At the r²SCAN shifted to the HSE06 gap level, Eu2K5Si4O13F in P21/m, monoclinic shows a long-wavelength refractive index of 1.58, a high-frequency relative permittivity of 2.51, an index of refraction at 589 nm of 1.60, a Δn (long-wavelength limit) of 0.039, a birefringence at a wavelength of 589 nm of 0.046 and an Abbe number V_d of 44.

According to DFT-r2SCAN, ScMgIrPt in F-43m has a lightness in the CIE L*a*b* color space of 82, a CIELAB red-green coordinate a* of 0.00, a colour coordinate b* of 13 and a metric chroma C*_ab of 13.

According to DFT-r2SCAN, NiFeYSi2 in I-4m2, tetragonal has a 4d-projected local density of states at the Fermi level per eV per yttrium atom of 0.59, a 3d-projected local density of states at the Fermi level per eV per iron atom of 1.04, a 3d-projected local density of states at the Fermi level per eV per nickel atom of 0.45 and a 3p-projected local density of states at the Fermi level per eV per silicon atom of 0.21.

According to DFT-r2SCAN, CuMg2V2O8 in P21/c has a ⟨μ_spin(Cu)⟩ including induced moments of 1 Bohr magnetons.